compound  symmetry  method  result
trigonal LiAgMgS2 (lithium silver magnesium sulfide)  P3m1  r2SCAN  density-of-states mass of the electrons 0.23 mₑ; electron mass in the lightest direction 0.18 mₑ; electron mass in the heaviest direction 0.27 mₑ; electrons' distance to the next band at their edge 2.74 eV; density-of-states mass of the holes 4.14 mₑ; hole mass in the lightest direction 0.59 mₑ
tetragonal LTB (Li2B4O7)  I4_1cd  r2SCAN+rVV10  net magnetic moment 0.00 μB/atom